Calculated properties

[r²SCAN] wurtzite GaN with 8.33% Y on the cation sublattice, (0001) film, -2% biaxial strain, Ga44Y4N48 SQS cell, homogeneous polarization switching via the h-BN-like structure (remark: not checked against measurements): switching barrier = 572.6 meV per formula unit, energy of the reversed state relative to the start, with the dopants left in place = 0.3 meV per formula unit
[r²SCAN] polar orthorhombic (Pca21) HfO2 with Zr on 75% of the cation sites, with the dopants filling adjacent cation planes in turn, normal to the polar phase's c axis, stress-free, Zr24Hf8O64 cell, uniform polarization reversal with the polar and spacer layers swapping roles (remark: not checked against measurements; another path to the same state is lower): switching barrier = 72.9 meV per formula unit
[r2SCAN+rVV10] polar Pca2₁ phase of ZrO2 with 6.25 cat.% Ge, cell relaxed to zero stress, single Zr30Ge2O64 SQS, all units switched together via the tetragonal structure (remark: not checked against measurements; the path passes a structure below both polar states): switching barrier = 19.2 meV per formula unit
[HSE06 on r2SCAN+rVV10 geometries] polar orthorhombic (Pca21) Hf0.5Zr0.5O2 with Sc on 6.25% of the cation sites and compensating vacancies on 1.56% of the O sites, uniform switching with polar-spacer interchange, (001) film, ε_biax = +3%, one quasirandom Hf15Zr15Sc2O63 cell (remark: not checked against measurements; the path passes a structure below both polar states; probably an upper bound; may be too low, as this method's own top may lie elsewhere): switching barrier = 1.0 meV per formula unit
[r²SCAN] wurtzite AlN with 16.7% B on the cation sublattice, the B atoms filling neighboring basal planes in turn, zero stress, Al40B8N48 supercell, homogeneous polarization switching via the layered hexagonal phase (remark: not checked against measurements): switching barrier = 375.5 meV per formula unit, energy of the reversed state relative to the start, with the dopants left in place = -0.1 meV per formula unit
[GGA-PBEsol] polar orthorhombic (Pca21) HfO2 with Er on 6.25% of the cation sites and compensating vacancies on 1.56% of the O sites, cell relaxed to zero stress, single Hf30Er2O63 SQS, all units switched together via the tetragonal structure (remark: not checked against measurements; the tetragonal structure is distorted): switching barrier = 62.2 meV per formula unit, energy of the reversed state relative to the start, with the dopants left in place = 14.2 meV per formula unit, spontaneous polarization (half the charge switched along c) = 49.8 μC/cm²
[r2SCAN+rVV10] w-ZnO, film orientation (0001), biaxial strain 0%, switching path: uniform, via layered hexagonal (remark: not checked against measurements): switching barrier = 251.5 meV per formula unit
[GGA-PBEsol] polar orthorhombic (Pca21) Hf0.5Zr0.5O2 with Cr on 6.25% of the cation sites and compensating vacancies on 1.56% of the O sites, unstressed, one Hf15Zr15Cr2O63 SQS, uniform polarization inversion, SA-type oxygen displacement across the cation planes, Pbcm structure on the path (remark: not checked against measurements): switching barrier = 185.4 meV per formula unit, energy of the reversed state relative to the start, with the dopants left in place = 27.6 meV per formula unit, spontaneous polarization (half the charge switched along c) = 73.7 μC/cm²